First-principles data

the reaction TaBr* → Ta* + Br* on Al-terminated Al3Ta(110) precovered with 6.5 Al per nm², 1.4 nm² cell | rev-vdW-DF2 (remark: this method missed its lab check on clean surfaces' barriers; an adsorbed state may be short-lived; the barrier may be too high, as the path starts above the reactants' lowest state; the surface itself rearranges) | E_TS − E(separately adsorbed products): 0.35 eV
AlN, vanadium substituting for Al, charge +1, spin 1/2, about Cs symmetry, nucleus: Al with 4 N at 1.87 to 1.92 Å, 3.14 Å from the atom with the most spin, mean of 2 alike | HSE06 hybrid DFT (remark: sensitive to the k-mesh) | quadrupole coupling constant C_Q(²⁷Al): 4.21 MHz | EFG asymmetry parameter η: 0.64 | N↑ − N↓ in the atom's Voronoi cell: 0.003 electrons | s-projected spin magnetization within the atom's PAW sphere: 0.001 electrons | p contribution to the site's PAW-sphere spin magnetisation: 0.002 electrons
non-crystalline In–Ga–Zn oxide with [In]:[Ga]:[Zn] = 2:1:2, In atom (bonded to 5 O at 2.15 to 2.27 Å), defect-free, quenched sample 6 | r2SCAN with semicore states (remark: such values missed their lab check, which had only other elements; a learned potential made the glass) | ¹¹⁵In quadrupolar coupling constant C_Q: 224 MHz
non-crystalline In–Ga–Zn oxide with [In]:[Ga]:[Zn] = 1:4:1, O atom (bonded to 2 In and 2 Ga; to 1 In and 2 Ga without the defect; 3.46 Å from the defect) at an O vacancy (charge +2; the missing O was bonded to 2 In and 1 Ga; nearest metals In at 2.3 Å, Ga at 2.7 Å, In at 2.8 Å, Ga at 3.1 Å and Ga at 3.3 Å) | r2SCAN meta-GGA (remark: such values missed their lab check; a learned potential made the glass) | ¹⁷O C_Q: -3.45 MHz | EFG asymmetry parameter η: 0.71
SiO2(101) (α-cristobalite) terminated by 2.4 OH and 2.4 trimethylsilyloxy groups per nm², band of the rock of CH3 bonded to Si (mixed with the antisymmetric Si-C stretch of CH3 bonded to Si; the 3rd highest in wavenumber of 3 such; one mode per cell) at the reacting site after the step O-H* + HfCl4 → O-HfCl3* + HCl, 1.6 nm² cell | r2SCAN+rVV10 (remark: such values missed their lab check in r2SCAN+rVV10; one of several forms of this termination; the product may have lower forms) | harmonic normal-mode frequency: 706 cm^-1 | harmonic band position after H → D exchange: 554 cm^-1
near-interface O vacancy in HfO2/GaN(0001), 2.1 Å into the amorphous HfO2 from interface 2, the N face, (000-1), of GaN against HfO2, at a site bonded to 3 Hf, Fermi level at the VBM of GaN, against O2 molecules | HISS (remark: one site in one model; not checked against measurements) | formation energy, charge state +1: 3.64 eV | formation energy, charge state 0: 6.87 eV
CH3OH adsorbed on the (211) face of rhodium after preadsorption of 1.7 C5H4CH3 groups per nm², 1.78 nm² cell | r2SCAN+rVV10//rev-vdW-DF2 (remark: the same calculation in rev-vdW-DF2 missed its lab check on clean surfaces; the layer has a lower arrangement that the search missed; the slab's lower magnetic state isn't used; the clean surface's cell may differ in width) | weakening of adsorption relative to the clean surface (positive if weaker): 0.04 eV
isolated Cl adatom on Ir(110) | transition-state theory on PBEsol (remark: the same calculation in r2SCAN+rVV10 missed its lab check on barriers; a lower route may have been missed) | single-path hopping rate in the most favourable direction at 25 °C: 3.3e+06 s⁻¹ | single-path hopping rate in the most favourable direction at 100 °C: 6.7e+07 s⁻¹ | single-path hopping rate in the most favourable direction at 250 °C: 2e+09 s⁻¹ | single-path hopping rate in the most favourable direction at 400 °C: 1.3e+10 s⁻¹
O vacancy with 2 added Cl atoms near the amorphous SiO2/amorphous InGaZnO4 interface, 1.3 Å into the amorphous InGaZnO4 from interface 1 | r2SCAN meta-GGA (remark: one site in one model; a lower structure may be missing; includes a wider rearrangement of the stack; not checked against measurements) | passivation energy gain relative to 2 free Cl atoms (positive = bound), for charge +2 both with and without the added atoms: 2.45 eV | binding energy of 2 Cl relative to free atoms (positive = bound), with the Fermi level at the valence band maximum of amorphous InGaZnO4: 2.45 eV
the gas-phase ion-pair formation e⁻ + MoCl(NCMe)2 → MoCl(NCMe)⁻ (rearranged) + MeCN⁺ + e⁻, NCMe: acetonitrile | ωB97M-V//ωB97X-D3(BJ) (remark: not checked against measurements; unsure, as CCSD(T) disagrees) | thermodynamic threshold (T = 0 K): 12.10 eV
InP in F-43m, recoiling P atom, bonded to 4 In, 144-atom cell at 0 K, kicked about 3° off [110], 33° from pointing at a bonded neighbour, on a line that passes 0.2 Å from the P atom 4.2 Å ahead, one trajectory after a recoil of 17.2 eV | r2SCAN meta-GGA (remark: not checked against measurements) | max. PE over trajectory frames (perfect lattice taken as zero): 13.06 eV
InP (F-43m) with Hg on 3.12% of the In sites (6.1×10²⁰ cm⁻³), periodic array of neutral dopants, at the undoped r2SCAN+rVV10 lattice, no spin-orbit coupling | HSE06 on r2SCAN geometries (remark: not checked against measurements) | Fermi level penetration into the valence band (rigid bands of the pure host, same hole density): 0.182 eV | Fermi-level density of states N(E_F) for the same number of holes in rigid host bands: 5.1e+21 per eV per cm³